Computed values

When Cd2SbAt [I-42d] is calculated with DFT (r2SCAN), the r2SCAN band gap before spin-orbit correction is 0.75 eV.